α-cristobalite SiO2(101) with 4.9 single silanols per nm², reaction O-GaEt2* + OH → O-GaEt(OH)* + Et (ligand's substitution by a radical; following O-H* + GaEt3 → O-GaEt2* + C2H6; the grafted Ga is bonded to one O and one OH of the surface), 1.63 nm² cell; RPBE//r²SCAN+rVV10 (remark: not checked against measurements); reaction energy (from the separated reactants to the separated products): -1.92 eV; reaction energy (from the separated reactants to the separated products, at the best site found): -2.10 eV; reaction energy (from the separated reactants to the adsorbed products, before desorption): -1.80 eV; desorption energy of the gaseous product: -0.13 eV